Computed values

With hybrid DFT (HSE06), we obtain for BaSrLaBiO6 (space group #7) a magnetization M of 0.00 μ_B/atom.